Computed values

| Formula | Space group | Case | Theory | Calculated VBM–CBM gap [eV] | measured |
|---|---|---|---|---|---|
| ordered SnS0.5Se0.5 | Pmc21, #26 | - | HSE06@PBE | 1.04 | - |
| ceria (cerium dioxide) | - | - | HSEsol | 3.43 | band gap = 3.2 eV (cubic) |
| wurtzite aluminium phosphide | P63mc, #186 | - | PBEsol+D3(BJ) | 1.84 | AlP (phase not stated): band gap = 2.5 eV (at 0 or 4 K) |
| eta-Ta2N3 | - | (001)-oriented surface, 8.1 Å film | GGA-PBEsol | 0.00 | - |